First-principles data

BClS [Pnma, no. 62] was studied in r2SCAN+rVV10, where its electron effective mass along b equals 0.15 mₑ, its electron mass parallel to the c-axis equals 1.6 mₑ and its electron mass parallel to the a-axis equals 24 mₑ.